Calculated properties

Formula, Space group, Case, Functional, Remark, Calculated band gap [eV], observed
Hf3OPb, #63, -, DFT (r2SCAN), -, 0.00, -
Mo2S3, P21/m, "+2.25% biaxial strain in the (001) plane, other dimensions held", GFN1-xTB (tight binding), doubtful: it relaxed to a cell whose proportions differ from the given one's by over 8%, 0.00, -
CaCs2Mn2Te4, #12, +2.4% biaxial strain in the (010) plane, CAM-B3LYP, -, 5.55, -
Ag2S2Sr, #141, -, mBJ, -, 2.78, -
Se3Zr, #63, -, HSE06+D3(BJ), -, 1.04, "Se3Zr (Se3Zr type, P21/m): optical gap 1.2 eV (optical absorption)"
GeWZr, #139, -, DFT (r2SCAN), -, 0.00, -
CuLa2OP2, #12, -, hybrid DFT (HSE06), -, 0.35, -
NiSiZr, #189, -, vdW-DF-C09, -, 0.00, -
BrCl3Ta, #12, -, M06-SX, -, 2.43, -
MnFe8Ru3Pd4, P4mm, -, PBEsol+SOC, doubtful, 0.00, -
Cl6Cs2NaSc double perovskite, -, "+2% biaxial strain in the (001) plane, other dimensions held", DD-r2SCANH, -, 7.76, -
Mn2CuGe, P4/mmm, spins parallel, SCAN+rVV10, -, 0.00, -
MoPt, Pmma, +1.5% biaxial strain in the (001) plane, HSEsol, -, 0.00, -
In2NTi6, #164, at 1.5 GPa, hybrid DFT (HSE06), -, 0.00, -
C4H8N2O2Se, P-1, "+3% uniaxial strain along [010], other dimensions held", DSH, -, 5.13, -
CoRhRu6Sc8, #65, -, DFT-PBEsol, -, 0.00, -